TASK predicts that interstitial H near the SiO2/Si(110) interface (5.2 Å into the amorphous SiO2 from interface 2, bonded to 1 O at charge +1, bonded to 1 Si at charge -1) (remark: one site in one model; the same calculation in HSE06 missed its lab check) has a +1/-1 CTL with respect to the VBM of Si of 0.75 eV.